First-principles data

BLYP gives hexagonal ordered V2In0.5Ga0.5C (space group P-6m2, no. 187) (m/n superlattice, m = 1, n = 1) a density of states within about 0.4 eV of the Fermi energy of 0.647 states/eV per atom.